LiICl6 (R-3) / time-dependent LDA / main peak of electron energy loss by TDDFT 21.1 eV
Y2O2Se (P-3m1) / r2SCAN meta-GGA / energy of formation -3.42 eV per atom